First-principles data

non-crystalline InGaZnO₄, O atom (bonded to 1 In, 1 Ga and 1 Zn; 1.75 Å from the defect) at an O vacancy holding two H (charge 0; as one H on metal and a hydroxyl; the missing O was bonded to 3 In; nearest metals In at 2.0 Å, In at 2.1 Å, In at 2.3 Å, Zn at 3.0 Å and Zn at 3.2 Å) by LAK on r²SCAN geometries (remark: such values missed their lab check; a learned potential made the glass; it may ionize in a larger cell; includes a lasting rearrangement of the glass) → ¹⁷O C_Q 3.66 MHz